thermal ALD of TaN on N-terminated ε-TaN(10-11) from Ta(N(CH3)2)5, then NH3, then H2, doses: 10 Pa for 2 s then 100 Pa for 10 s then 100 Pa for 10 s, with 5 s purges
functional: a mean-field microkinetic model on optB88-vdW//rev-vdW-DF2 (worse than guessing on published processes)
remark: this model missed its lab check; the model lacks some of a nitride's states, so a lack of growth may be false; the model has no sink for the precursor's carbon, so any that stays limits growth; no growth of TaN; that may be false, as this functional puts deposition too far uphill
net number of N atoms deposited per unit area per cycle at 100 °C: 0.00 atoms/nm²
net number of Ta atoms deposited per unit area per cycle at 100 °C: 0.00 atoms/nm²
net number of N atoms deposited per unit area per cycle at 200 °C: 0.0055 atoms/nm²
net number of Ta atoms deposited per unit area per cycle at 200 °C: 0.00 atoms/nm²
net number of N atoms deposited per unit area per cycle at 300 °C: 0.016 atoms/nm²
net number of Ta atoms deposited per unit area per cycle at 300 °C: 0.010 atoms/nm²